Simulation summary

At the r2SCAN+rVV10 level, the yttrium nickel antimonide YNi₂Sb₂ (space group P4/nmm) shows an electronic density of states near the Fermi level (within about 0.2 eV) of 0.393 states/eV per atom.